Simulation summary

With r2SCAN+rVV10, we obtain for the band of the rock of CH3 bonded to C (mixed with the skeletal bend at C bonded to three C and O; skeletal bend at Hf bonded to two Cl and three O; the 5th highest in wavenumber of 5 such; one mode per cell) at the reacting site after the step O-HfCl3* + tBuOH → O-HfCl2(OtBu)* + HCl (earlier: HfCl4 binds at O-H and loses Cl as HCl) on alpha-cristobalite SiO$_{2}$ (101) surface carrying 4.9 × 10¹⁴ single silanols/cm² (supercell cross-section 1.6 nm²) (remark: the product may have lower forms) a portion of the band attributable to the stated motion of 38 %.